r2SCAN predicts that Co4PdS8 (C2/m) has a calculated energy gap of 0.00 eV.
r2SCAN gives CrV2W5 (Pbam) a plasma frequency of 5.48 eV, a Fermi-surface rms average of vF of 6.71 ×10⁵ m/s, a ρλ of 12.2 ×10⁻¹⁶ Ω m², a smallest intraband plasma frequency of 4.97 eV, a maximum plasma energy ħω_p of 5.74 eV and a ρ × λ (best axis) of 11.2 ×10⁻¹⁶ Ω m².
r2SCAN+rVV10 predicts that CePmRb2S4 (P2/m) has a net magnetic moment excluding Pm 4f moments of 1 μB per formula unit and a magnetization excluding the Pm 4f moments of 0.050 T.
r2SCAN predicts that Ga3Pd4Si (R3) has a number of electrons in occupied 3p states per Si atom of 2.6 and a Si 3p-band center vs. EF (occupied states) of -4.67 eV.
r2SCAN predicts that Ag3Ba3Sn (C2/m) has a plasma frequency of 1.93 eV, a Fermi-surface rms average of vF of 3.26 ×10⁵ m/s, a ρλ of 46.3 ×10⁻¹⁶ Ω m², a smallest intraband plasma frequency of 1.09 eV, a maximum plasma energy ħω_p of 2.44 eV and a ρ × λ (best axis) of 30.1 ×10⁻¹⁶ Ω m².
r2SCAN+rVV10 gives Cs2La2S6U (C2/m) an electron DOS effective mass of 6.4 m_0, an effective density of states for electrons at T = 300 K of 4.1e+20 cm^-3, a gap to the next-higher conduction band in the same spin channel of 0.17 eV, an effective mass of a hole (m*h) of 30 m_0, a density of states effective mass of holes of 11 m_0 and an effective DOS Nv (T = 300 K) of 8.9e+20 cm^-3.
r2SCAN predicts that CuIn2Rh3 (P4/mmm) has a width of the energy range where the principal components of Re ε differ in sign of 0.00 eV and a ⟨ε2^inter⟩ (800–2500 nm) of 31.
r2SCAN gives CuNiPt6 (P4/mmm) a volumetric mass density of 18.7 g/cc.
r2SCAN+rVV10 gives NaBa4Ge3S10Cl (P63) an average Bader volume of Na of 10.1 Å³, an average Bader volume of Ba of 27.2 Å³, an average Bader volume of Ge of 12.8 Å³, an average Bader volume of S of 31.6 Å³ and an average Bader volume of Cl of 32.8 Å³.
r2SCAN predicts that AgGa2In (C2/m) has a ħω_p (intraband, unscreened) of 8.12 eV, a lowest unscreened intraband plasma energy over electric-field directions of 7.34 eV, a lowest plasmon excitation energy of 11.99 eV, a localized surface plasmon resonance quality factor −ε1/ε2 at 633 nm of 0.90, a solar absorptance at zero transmittance of 19 % and a luminous transmittance of a 10 nm thick film of 12 %.
r2SCAN gives K2Os3O5Cl7 (C2/c) a principal EFG component Vzz at the K site of 1.22 ×10²¹ V/m², a ηQ(K) of 0.64, an absolute value of the nuclear quadrupole coupling constant of potassium of 1.78 MHz and a highest-frequency K NQR line of 0.948 MHz.
r2SCAN+U predicts that Ra2GdNpO6 (Fm-3m) has an atomic volume of 17.3 A^3/atom.
r2SCAN+rVV10 shifted to the HSE06 gap gives Sr2PbSnSe4 (P2/m) a refractive index at 589 nm normal to the ab plane of 3.13, a refractive index at 589 nm for light polarized along a of 3.22 and a n (E ∥ b, λ = 589 nm) of 3.22.
r2SCAN gives B2Fe2Ni (P4/mbm) an imaginary part of the interband dielectric function at 0.5 eV of 62, an imaginary part of the interband dielectric function at 0.75 eV of 39, an imaginary part of the interband dielectric function at 1 eV of 31, an imaginary part of the interband dielectric function at 1.25 eV of 28, an imaginary part of the interband dielectric function at 1.5 eV of 25 and an imaginary part of the interband dielectric function at 2 eV of 20.
r2SCAN predicts that AlAu6Mg5 (Immm) has a plasma frequency of 7.57 eV, a Fermi-surface rms average of vF of 12.1 ×10⁵ m/s, a ρλ of 10.7 ×10⁻¹⁶ Ω m², a smallest intraband plasma frequency of 7.07 eV, a maximum plasma energy ħω_p of 7.98 eV and a ρ × λ (best axis) of 9.84 ×10⁻¹⁶ Ω m².
r2SCAN predicts that NiPtZn2 (Fm-3m) has an atomic volume of 13.0 A^3/atom.